DFT results

r2SCAN+U run on Ba1 Fe1 La1 O4 (space group I4mm, #107) finished: G-modulus = 61 GPa, elastic modulus (E) = 156 GPa
r2SCAN meta-GGA run on Au1 Bi2 In1 Pt3 Te1 (space group P3m1, #156) finished: net magnetic moment μ = 0.0 μ_B/atom